Simulation summary

SnAsTe3 (space group P-1, No. 2) by HISS → DOS within ~0.4 eV of E_F 0.309 states/eV per atom
ZrPdIn5 (space group P4/mmm, No. 123) by HSE12s → DOS within ~0.4 eV of E_F 0.395 states/eV per atom
TaFeGe (space group P63mc, No. 186) by r2SCAN → DOS within ~0.4 eV of E_F 0.427 states/eV per atom, spin polarization near the Fermi level -35.18 %, max. atomic spin moment m_s 1.845 μ_B
LuCu6O8 (space group I4/mmm, No. 139) by r2SCAN+SOC → DOS within ~0.4 eV of E_F 0.434 states/eV per atom
Ge7Si5C2 (space group R3m, No. 160), neutral vacant germanium site (Va_Ge) (site 7 of 7), periodic cell with 42 atoms by HSE06 → DOS within ~0.4 eV of E_F 0.152 states/eV per atom
CaMgCu (space group P31m), neutral Mg vacancy, 27-atom cell by r2SCAN → DOS within ~0.4 eV of E_F 0.560 states/eV per atom
ZrTa4Co (space group P4/mmm, No. 123) by r2SCAN → DOS within ~0.4 eV of E_F 1.123 states/eV per atom
Y2Pt5Cu5 (space group Pmmm, No. 47), neutral copper antisite on the yttrium site (Cu_Y) (18-fold site), periodic cell with 24 atoms by LDA → DOS within ~0.4 eV of E_F 0.456 states/eV per atom
Pd3AuP8 (space group R-3, No. 148), neutral vacant phosphorus site (Va_P) (next to 1 Au, 1 P and 2 Pd), periodic cell with 24 atoms by PBEsol → DOS within ~0.4 eV of E_F 0.286 states/eV per atom
Ta3Mo5 (space group R3m, No. 160), neutral tantalum antisite on the molybdenum site (Ta_Mo) (site 1 of 5), periodic cell with 32 atoms by SG4 → DOS within ~0.4 eV of E_F 0.587 states/eV per atom
Zr2VAl3 (space group R-3m, No. 166), neutral aluminum antisite on the zirconium site (Al_Zr), periodic cell with 24 atoms by LDA → DOS within ~0.4 eV of E_F 0.824 states/eV per atom
HfTi2NbN4 (space group P4mm), Sn substituting for Ti (site 1 of 2), 1 in 8 by PBEsol → DOS within ~0.4 eV of E_F 0.399 states/eV per atom
Au4Zn3In (space group P4/mmm, No. 123), neutral vacant zinc site (Va_Zn) (site 2 of 3), periodic cell with 32 atoms by r2SCAN+D3(BJ)-ATM+SOC → DOS within ~0.4 eV of E_F 0.259 states/eV per atom
Ba2GaSn6 (space group Fm-3m, No. 225), aluminum atom occupying a gallium lattice site (Al_Ga), site fraction 1/4 by r2SCAN+SOC → DOS within ~0.4 eV of E_F 0.490 states/eV per atom
CuAl5 (space group P-3m1, No. 164), neutral copper antisite on the aluminum site (Cu_Al) (site 3 of 3), periodic cell with 24 atoms by r2SCAN → DOS within ~0.4 eV of E_F 0.375 states/eV per atom
La2Zn4SnGe3 (space group P-4m2, No. 115), neutral interstitial boron atom (B_i), periodic cell with 30 atoms by PBEsol → DOS within ~0.4 eV of E_F 0.352 states/eV per atom